Simulation summary

According to r2SCAN, Mg2TiIr5Si2 (P4/mbm, #127) has an enthalpy of formation of -0.68 eV per atom. At the r2SCAN level, KCO2N3 (P21/c) shows a bulk elastic modulus of 17 GPa. At the r2SCAN+rVV10 level, CsAgBaBr4 (P21/m) shows an Ag–Br nearest-neighbor distance of 2.60 Å, a Ba–Br nearest-neighbor distance of 3.22 Å and a Cs–Br nearest-neighbor distance of 3.50 Å. At the r2SCAN shifted to the HSE06 gap level, Rb3Ag2ZnF9 (P-3m1) shows a refractive index in the long-wavelength limit of 3.83, an optical permittivity ε_opt of 14.7, a refractive index at 589 nm of 0.32, a static electronic birefringence of 0.896, a birefringence (λ = 589 nm) of 0.345 and an optical absorption edge at 1 μm⁻¹ (direct transitions only) of 0.50 eV. According to r2SCAN, BaAu4Al8Ge (P4mm, #99) has a σ_abs/V for a small spherical nanoparticle in water at λ = 400–700 nm of 15 μm²/μm³ and a σ_abs/V for a small spherical nanoparticle in water at λ = 700–1350 nm of 7.8 μm²/μm³. At the r2SCAN level, HfMn (Fd-3m, #227) (remark: metallic, and in good metals electrons carry most of the heat) shows a ratio of bulk modulus to shear modulus of 1.32, a speed of sound (longitudinal) of 4.25 km/s, a shear wave velocity of 2.61 km/s, a Debye-averaged speed of sound of 2.88 km/s, a Debye temperature of 330 K and a minimum lattice thermal conductivity of 0.78 W m-1 K-1. According to r2SCAN+rVV10, CH4MoN2O4 (P2/c, #13) has a N–H nearest-neighbor distance of 1.01 Å, a C–O nearest-neighbor distance of 1.28 Å and a Mo–O nearest-neighbor distance of 1.71 Å. At the r2SCAN level, Sr3PtIn (C2/m, #12) shows a bulk resistivity times mean free path along the axis where the product is largest of 50.6 ×10⁻¹⁶ Ω m². According to r2SCAN+U, AlVW2O8 (P2/c) has a size of the spin moment per vanadium atom with spin-orbit interaction included of 1.57 Bohr magnetons and a size of the spin moment per tungsten atom with spin-orbit interaction included of 0.39 Bohr magnetons. According to r2SCAN+rVV10, C3H9NO3S (P212121, #19) has a conduction-band density-of-states effective mass of 3.3 m0, an effective DOS N_c (T = 300 K) of 1.5e+20 per cm³, an energy difference between the first and second conduction bands of 0.00 eV, a valence-band hole effective mass of 7.7 m0, a m_dh* of 14 m0 and a N_v at 300 K of 1.4e+21 per cm³. At the r2SCAN level, vanadium(II) selenide (P63/mmc, #194) shows a band gap pressure coefficient of -19.0 meV/GPa, a calculated hydrostatic deformation potential of the gap (dE_g/dlnV) of 1.58 eV, a calculated rate of change of the minimum vertical gap with the natural logarithm of volume of 1.23 eV, a logarithmic derivative of the magnetic moment with respect to volume of 0.36 and a K of 83.4 GPa. At the r2SCAN+U level, CaVSb2O8 (Cmmm, #65) shows a V 3d PDOS per atom integrated over occupied states of 2.9, a mean energy of the filled vanadium 3d states measured from the valence band edge of -3.40 eV, a Sb 5s PDOS per atom integrated over occupied states of 0.7, a mean energy of the filled antimony 5s states measured from the valence band edge of -9.20 eV, a Sb 5p PDOS per atom integrated over occupied states of 1.1 and a mean energy of the filled antimony 5p states measured from the valence band edge of -5.79 eV.